tetragonal TiAl₃ (001)/cubic HfPdSn (110) junction / r2SCAN+rVV10 (remark: this method failed a lab check: work of separation) / ideal work of separation: 3.08 J m-2